With GGA-PBEsol, we obtain for HfSnO3 (Pm-3m, no. 221) a transverse speed of sound in a polycrystal of 3.195 km/s and an elastic Debye temperature of 442.1 K.

Calculations on AlIn3Sc2N6 (C2/m, no. 12) with GGA-PBEsol yield a transverse speed of sound in a polycrystal of 4.176 km/s and an elastic Debye temperature of 613.5 K.

With GGA-PBEsol, we obtain for Ti4CoNi7 (P2/m) a transverse speed of sound in a polycrystal of 3.726 km/s and an elastic Debye temperature of 539.6 K.

Calculations on Na4KI5 (Immm) with GGA-PBEsol yield a transverse speed of sound in a polycrystal of 1.502 km/s and an elastic Debye temperature of 152.4 K.